Si(001)-(2×1):H surface, apart from the reacting sites, reaction SiHCl3(g) → SiHCl2* + Cl* (dissociative adsorption) at the two atoms of one dimer (bare Si and bare Si), surface supercell of 2.36 nm² by transition-state theory on rev-vdW-DF2//r²SCAN+rVV10 (remark: r2SCAN+rVV10 missed its lab check on barriers) => base-10 logarithm of the rate constant (s⁻¹) at 800 °C, with the adsorbed state as the initial state 10.9, base-10 logarithm of the rate constant (s⁻¹) at 1000 °C, with the adsorbed state as the initial state 11.0
β-Si3N4(0001) with 6.0 NH2 and 6.0 NH per nm², reaction N-H* + SiH2(NEt2)2 → N-SiH(NEt2)2* + H2 (first ligand exchange), 1.50 nm² cell by transition-state theory on HSE06-D3(BJ)//r²SCAN+rVV10 (remark: r2SCAN+rVV10 missed its lab check on barriers) => log_10 k(100 °C) for barrier crossing by the adsorbed reactant (k in s⁻¹) -5.1, log_10 k(200 °C) for barrier crossing by the adsorbed reactant (k in s⁻¹) -1.5, log_10 k(300 °C) for barrier crossing by the adsorbed reactant (k in s⁻¹) 0.8, log_10 k(400 °C) for barrier crossing by the adsorbed reactant (k in s⁻¹) 2.5
clean Si(001)-2x1, reaction H2O(g) → OH* + H* (dissociative adsorption) at the two atoms of one dimer (bare Ge and bare Ge), surface supercell of 2.36 nm² by transition-state theory on r²SCAN+rVV10 (remark: this method missed its lab check on barriers; the adsorbed state is at another site) => base-10 logarithm of the rate constant (s⁻¹) at 400 °C, with the adsorbed state as the initial state 5.8, base-10 logarithm of the rate constant (s⁻¹) at 600 °C, with the adsorbed state as the initial state 7.4, base-10 logarithm of the rate constant (s⁻¹) at 800 °C, with the adsorbed state as the initial state 8.3, base-10 logarithm of the rate constant (s⁻¹) at 1000 °C, with the adsorbed state as the initial state 9.0
α-cristobalite SiO₂(101) surface with a single-silanol density of 4.9 nm⁻², reaction OH* + MeSO3H → O3SMe* + H2O (surface group's replacement), surface supercell of 1.63 nm² by transition-state theory on rev-vdW-DF2//r²SCAN+rVV10 (remark: not checked against measurements) => base-10 logarithm of the rate constant (s⁻¹) at 300 °C, with the adsorbed state as the initial state 3.4, base-10 logarithm of the rate constant (s⁻¹) at 400 °C, with the adsorbed state as the initial state 4.7
hydroxylated monoclinic HfO2(001), with 7.6 bridging OH per nm², reaction O-H* + (O)2HfCl2* → (O)3HfCl* + HCl (later ligand exchange; following O-H* + HfCl4 → O-HfCl3* + HCl and then O-H* + O-HfCl3* → (O)2HfCl2* + HCl; the grafted Hf is bonded to three O of the surface; one surface proton has also moved), 1.06 nm² cell by transition-state theory on rev-vdW-DF2//r²SCAN+rVV10 (remark: r2SCAN+rVV10 missed its lab check on barriers; may be largely strain; the products lie above the transition state; the saddle may be that of another motion) => log10 k (k in s⁻¹) at 100 °C -2.5, log10 k (k in s⁻¹) at 200 °C 1.0, log10 k (k in s⁻¹) at 300 °C 3.3, log10 k (k in s⁻¹) at 400 °C 4.9
stepped (0001) surface of 4H-SiC (bilayer step height), all other surface sites capped by H, reaction C2H5* → H* + C2H4(g) (β-hydride elimination; the group's β H atom goes to the C atom that bore the alkyl) at two neighbouring atoms of a step's edge (C-C2H5 and C-H), surface supercell of 2.62 nm² by transition-state theory on r²SCAN+rVV10 (remark: not checked against measurements; a lower path may exist) => log10 k (k in s⁻¹) at 1100 °C 2.5, log10 k (k in s⁻¹) at 1350 °C 4.4, log10 k (k in s⁻¹) at 1600 °C 5.8
Pt(111) with 3.7 O/nm² on the terrace, etch step *PtO + *O → PtO2(g) (the Pt is an adatom, and takes O from the terrace), cell area 1.07 nm² by transition-state theory on r²SCAN+rVV10 (remark: not checked against measurements; its electronic state is in doubt; the path was followed in a higher electronic state; the products lie above the transition state) => log10 k for crossing the barrier at 25 °C (k in s⁻¹) -0.2, log10 k for crossing the barrier at 250 °C (k in s⁻¹) 5.6, log10 k for crossing the barrier at 600 °C (k in s⁻¹) 8.6
(0001)-oriented α-Al₂O₃ with a hydroxylated surface, 15.3 bridge-bonded OH per nm², reaction Ru(dmbd)(CO)3 → Ru(dmbd)(CO)2* + CO (neutral ligand's displacement; dmbd = 2,3-dimethylbutadiene), surface supercell of 1.37 nm² by transition-state theory on HSE06-D3(BJ)//r²SCAN+rVV10 (remark: not checked against measurements) => base-10 logarithm of the rate constant (s⁻¹) at 100 °C, with the adsorbed state as the initial state -9.0, base-10 logarithm of the rate constant (s⁻¹) at 200 °C, with the adsorbed state as the initial state -4.1, base-10 logarithm of the rate constant (s⁻¹) at 300 °C, with the adsorbed state as the initial state -0.9, base-10 logarithm of the rate constant (s⁻¹) at 400 °C, with the adsorbed state as the initial state 1.3
clean Si(001)-2×1 with a single Sn atom immediately beneath the site, reaction PH3(g) → PH2* + H* (dissociative adsorption) at the two atoms of one dimer (bare Si and bare Si), surface supercell of 2.36 nm² by transition-state theory on HSE06-D3(BJ)//r²SCAN+rVV10 (remark: r2SCAN+rVV10 missed its lab check on barriers; the adsorbed state is at another site) => base-10 logarithm of the rate constant (s⁻¹) at 400 °C, with the adsorbed state as the initial state 6.4, base-10 logarithm of the rate constant (s⁻¹) at 600 °C, with the adsorbed state as the initial state 7.8, base-10 logarithm of the rate constant (s⁻¹) at 800 °C, with the adsorbed state as the initial state 8.7, base-10 logarithm of the rate constant (s⁻¹) at 1000 °C, with the adsorbed state as the initial state 9.3
amorphous AlOF, ligand transfer F* + AlCl(CH3)2 → CH3* + AlFCl(CH3), which hands CH3 to a top Al atom (originally bonded to 4 F and 2 O), cell area 1.39 nm² by transition-state theory on HSE06-D3(BJ)//r²SCAN+rVV10 (remark: r2SCAN+rVV10 missed its lab check on barriers; a higher saddle may lie on the way; a lower path may exist; one site of one small amorphous model; other bonds change too; the barrier may be largely the molecule's release from another site; the products lie above the transition state; the starting site has a lower form) => base-10 logarithm of the forward rate constant in s⁻¹ at 150 °C, with the adsorbed state as the initial state -12.6, base-10 logarithm of the forward rate constant in s⁻¹ at 250 °C, with the adsorbed state as the initial state -7.9, base-10 logarithm of the forward rate constant in s⁻¹ at 350 °C, with the adsorbed state as the initial state -4.8